Calculated properties

| Compound | Functional | Remark | Static dielectric constant |
|---|---|---|---|
| a-Si0.69Zr0.16Al0.15O1.925 | r2SCAN | a learned potential made the glass | 5.92 |
| a-SiCaOxNy (Si:Ca = 95:5, O:N = 75:25) | r2SCAN | a learned potential made the glass | 5.38 |
| a-La0.85Al0.09Si0.06O1.53 | r2SCAN | a learned potential made the glass | 23.0 |
| a-B-H-N (42 at.% H and 10 at.% N, balance B, 2.148 g/cc) | r2SCAN | a learned potential made the glass | 7.82 |
| a-Si0.62P0.23Zn0.15O1.965 | r2SCAN | a learned potential made the glass | 4.58 |
| a-Si0.62P0.2Zn0.18O1.92 | r2SCAN | a learned potential made the glass | 5.02 |
| a-Si0.55Al0.25Zn0.2O1.675 | r2SCAN | a learned potential made the glass | 6.14 |
| a-Si0.58Ca0.33Zr0.09O1.67 | r2SCAN | a learned potential made the glass | 8.07 |
| a-Zr0.59Si0.32Al0.09O1.955 | r2SCAN | a learned potential made the glass | 13.6 |
| amorphous As14Se86 | r2SCAN | a learned potential made the glass | 10.1 |
| a-Si0.64Ge0.36O2 | r2SCAN | a learned potential made the glass | 4.39 |
| a-AlSiBOxNy (Al:Si:B = 54:28:18, O:N = 81:19) | r2SCAN | a learned potential made the glass | 6.73 |
| a-Ta0.74Si0.14Ge0.12O2.37 | r2SCAN | a learned potential made the glass | 13.9 |
| amorphous La47Al28Hf25 oxynitride with 44% N | r2SCAN | a learned potential made the glass | 21.9 |
| a-Hf0.58Ti0.21Si0.11Y0.1O1.95 | r2SCAN | a learned potential made the glass | 18.4 |
| amorphous Zr57Hf33Nb10 oxide | r2SCAN | a learned potential made the glass | 21.6 |
| a-SiMgOxNy (Si:Mg = 81:19, O:N = 23:77) | r2SCAN | a learned potential made the glass | 8.37 |
| a-Hf0.62Si0.38O2 | r2SCAN | a learned potential made the glass | 12.5 |
| a-Zn0.41Sn0.32Ga0.27O1.455 | r2SCAN | a learned potential made the glass | 13.1 |
| a-Si0.91Zr0.09O2 | r2SCAN | a learned potential made the glass | 4.42 |
| a-Si–C–N (41 at.% Si, 21 at.% C and 38 at.% N, 2.297 g/cc) | r2SCAN | a learned potential made the glass | 7.73 |
| a-Si-H-N (20 at.% H and 5 at.% N, balance Si, 2.348 g/cc) | r2SCAN | a learned potential made the glass | 14.6 |
| a-Si0.55Ca0.2Zr0.17B0.08O1.76 | r2SCAN | a learned potential made the glass | 7.56 |
| a-Al0.59Ti0.25La0.11Sr0.05O1.6 | r2SCAN | a learned potential made the glass | 12.7 |